1. α-cristobalite SiO2(101) surface with 4.9 Si-CH3 groups per nm², etch step (*O)3Si(CH3) + HF(g) + HF(g) → (*O)3SiF + CH4(g) + HF(g) (HF replacing CH3, with a second HF as the proton's relay), periodic slab with a lateral area of 1.63 nm²: rev-vdW-DF2//r2SCAN+rVV10 (remark: r2SCAN+rVV10 missed its lab check on barriers) activation barrier (from the adsorbed state) 2.17 eV, transition-state energy (relative to the separated reactants) 1.27 eV, reverse barrier (from the adsorbed products) 3.16 eV
2. (0001) surface of β-Si3N4 covered by 6.0 NH2 and 6.0 NH per nm², reaction N-SiH2(NEt2)* + NH2 → N-SiH2(NH2)* + NEt2 (ligand's substitution by a radical; following N-H* + SiH2(NEt2)2 → N-SiH2(NEt2)* + HNEt2; the grafted Si is bonded to one NH of the surface), 1.50 nm² slab cell: HSE06-D3(BJ)//r2SCAN+rVV10 (remark: not checked against measurements) activation barrier (from the start of the path) 0.26 eV, transition-state energy (relative to the separated reactants) -0.03 eV, reverse barrier (from the adsorbed products) 0.77 eV, overall barrier (largest rise from any state to a later one, desorption included) 0.29 eV
3. (111) surface of germanium with one H atop every top-layer Ge atom, etch step (*Ge)3GeBr + HCl(g) → (*Ge)2GeBrCl + *GeH (HCl breaking the Ge-Ge back bond), lateral cell area of 1.25 nm²: HSE06-D3(BJ)//r2SCAN+rVV10 (remark: r2SCAN+rVV10 missed its lab check on barriers) activation barrier (from the adsorbed state) 2.20 eV, transition-state energy (relative to the separated reactants) 1.94 eV, reverse barrier 1.33 eV
4. bare NiO(100) surface, etch step CH2F2(g) → CH2F (on 1 Ni and 1 O) + F (on 1 Ni) (CH2F2 breaking its C-F bond), lateral cell area of 1.38 nm²: r2SCAN+rVV10 (remark: not checked against measurements; a lower path may exist; no Hubbard U) activation barrier (from the adsorbed state) 2.21 eV, transition-state energy (relative to the separated reactants) 1.71 eV, reverse barrier 2.10 eV, overall barrier (largest rise from any state to a later one) 2.21 eV
5. bare m-HfO2(-111), reaction TiCl3* → TiCl2* + Cl* (further dissociation; following TiCl4 → TiCl3* + Cl*; the grafted Ti is bonded to two O of the surface), 1.31 nm² slab cell: HSE06-D3(BJ)//r2SCAN+rVV10 (remark: not checked against measurements) activation barrier 0.07 eV, reverse barrier 0.20 eV
6. (110) surface of CuCl, ligand transfer Cl* + HCOOH → HCOO* + HCl, which hands HCOO to a top Cu atom (originally bonded to 3 Cl), lateral cell area of 1.60 nm²: HSE06-D3(BJ)//r2SCAN+rVV10 (remark: r2SCAN+rVV10 missed its lab check on barriers; a lower path may exist; the whole slab distorted, so it may not be the real surface) activation barrier (from the adsorbed state) 1.46 eV, transition-state energy (relative to the separated reactants) 0.97 eV, reverse barrier (from the adsorbed products) 0.42 eV
7. bare GaAs(111)A-(2×2), reaction AsH2C(CH3)3(g) → AsHC(CH3)3* + H* (dissociative adsorption; AsHC(CH3)3 goes to the Ga atom and H to the As atom) at two bonded surface atoms (bare Ga and bare As), 1.66 nm² slab cell: ωB97M-V//r2SCAN+rVV10 (remark: r2SCAN+rVV10 missed its lab check on barriers) activation barrier (from the adsorbed state) 1.45 eV, transition-state energy (relative to the separated reactants) 0.69 eV, reverse barrier 1.31 eV, overall barrier (largest rise from any state to a later one) 1.45 eV
8. α-Al2O3(0001) bearing 15.3 bridging OH per nm² (hydroxylated), reaction O-Si(SiCl3)Cl2* + H2O → O-Si(SiCl3)Cl(OH)* + HCl (co-reactant's ligand exchange; following O-H* + Si2Cl6 → O-Si(SiCl3)Cl2* + HCl; the grafted Si is bonded to one O and two OH of the surface; SiCl3 = trichlorosilyl), periodic cell with a 1.37 nm² cross section: r2SCAN+rVV10 (remark: this method missed its lab check on barriers; the saddle may be that of another motion) activation barrier (from the adsorbed state) 0.47 eV, transition-state energy (relative to the separated reactants) -0.32 eV, reverse barrier (from an intermediate) 0.56 eV, overall barrier (largest rise from any state to a later one, desorption included) 0.79 eV
9. Si0.5Ge0.5(100)-(2×1):H (one H per dimer atom), etch step (*Ge)(*Si)(*SiH)GeH + H2O(g) → (*Ge)(*SiH)GeH(OH) + *SiH (H2O breaking the Ge-Si back bond), at the Ge initially bonded to H (1.54 Å), Si (2.40 Å), Si (2.46 Å) and Ge (2.44 Å), breaking its 2.40 Å bond, 1.22 nm² cell: HSE06-D3(BJ)//r2SCAN+rVV10 (remark: r2SCAN+rVV10 missed its lab check on barriers; one random arrangement of the alloy) activation barrier (from the adsorbed state) 1.91 eV, transition-state energy (relative to the separated reactants) 1.68 eV, reverse barrier 0.93 eV, overall barrier (largest rise from any state to a later one) 1.91 eV
10. amorphous AlF3, ligand transfer F* + B(CH3)3 → CH3* + BF(CH3)2, which hands CH3 to a top Al atom (originally bonded to 5 F), 1.39 nm² cell: HSE06-D3(BJ)//r2SCAN+rVV10 (remark: r2SCAN+rVV10 missed its lab check on barriers; a higher saddle may lie on the way; one site of one small amorphous model) activation barrier (from the adsorbed state) 1.05 eV, transition-state energy (relative to the separated reactants) 0.47 eV, reverse barrier (from the adsorbed products) 0.60 eV, overall barrier (largest rise from any state to a later one, desorption included) 1.05 eV
11. otherwise clean InP(110), reaction AsH3(g) + CH3* → AsH2* + CH4(g) (exchange with a surface group; the molecule's H atom bonds to the surface group's C atom, and the rest of the molecule stays on the surface) at a surface In atom, a neighbouring P bears H, 1.47 nm² cell: RPBE//r2SCAN+rVV10 (remark: not checked against measurements) activation barrier (from the adsorbed state) 0.97 eV, transition-state energy (relative to the separated reactants) 0.90 eV, reverse barrier (from the adsorbed products) 1.74 eV
12. Si(111), with one H on each top Si atom, etch step (*Si)3Si(CH3) + HCl(g) → (*Si)2SiCl(CH3) + *SiH (HCl breaking the Si-Si back bond), 1.15 nm² cell: HSE06-D3(BJ)//r2SCAN+rVV10 (remark: r2SCAN+rVV10 missed its lab check on barriers; a lower path may exist) activation barrier (from the adsorbed state) 1.95 eV, transition-state energy (relative to the separated reactants) 1.76 eV, reverse barrier 1.49 eV, overall barrier (largest rise from any state to a later one) 1.95 eV
13. Ge(001)-(2×1):H surface, apart from the reacting sites, reaction Br* + H* → HBr(g) (recombinative desorption) at the two atoms of one dimer (Ge-Br and Sn-H), 2.56 nm² slab cell: RPBE//r2SCAN+rVV10 (remark: r2SCAN+rVV10 missed its lab check on barriers; no saddle was found) activation barrier 1.20 eV
14. H/4H-SiC(0001) at a coverage of one H on every surface Si site, etch step (*C)3Si• + F2(g) → (*C)3SiF + F(g) (the dangling bond taking F from F2), periodic slab with a lateral area of 0.98 nm²: r2SCAN+rVV10 (remark: this method missed its lab check on barriers; no saddle was found; on the hexagonally stacked one of this polytype's two terraces; semilocal DFT tends to lower or remove radicals' barriers) activation barrier (from the start of the path) 0.00 eV
15. clean InAs(001)-β2(2×4), reaction Zn(CH3)2(g) → ZnCH3* + CH3* (dissociative adsorption; ZnCH3 goes to the As atom and CH3 to the In atom) at a threefold atom at the trench's edge and the dimer atom that it bears (bare In and bare As), 2.96 nm² cell: RPBE//r2SCAN+rVV10 (remark: r2SCAN+rVV10 missed its lab check on barriers) activation barrier (from the adsorbed state) 0.10 eV, transition-state energy (relative to the separated reactants) 0.44 eV, reverse barrier 0.78 eV, overall barrier (largest rise from any state to a later one) 0.44 eV
16. hydrogen-covered InN(0001), reaction AlCl3(g) + H* → AlCl2* + HCl(g) (exchange with a surface group; the molecule's Cl atom bonds to the surface group's H atom, and the rest of the molecule stays on the surface) at a surface In atom, three-quarters of the surface atoms H-terminated, A = 1.30 nm² per cell: HSE06-D3(BJ)//r2SCAN+rVV10 (remark: not checked against measurements) activation barrier (from the adsorbed state) 1.68 eV, transition-state energy (relative to the separated reactants) -0.19 eV, reverse barrier (from the adsorbed products) 0.58 eV